DFT results

fluorinated monoclinic HfO2(001), with 7.6 bridging F per nm², C atom (bonded to 2 H, C and Zn) of intact adsorbed ZnEt2, coverage 0.95 per nm²; HSE06 ΔSCF on r2SCAN+rVV10 geometries (remark: its lab check passed, but had no case like this; one of several forms of this termination; the surface is metastable, as it has a lower form); core-level C 1s binding energy (from the vacuum level of the adsorbate-free surface, calibrated to one measured line) 289.07 eV